Compound & Space group & Case & Functional & Work function [eV] \\
\hline
CdPbTe$_2$(11-20) surface & #166 & slab thickness = 6.6 Å & DFT (LDA) & 4.81 \\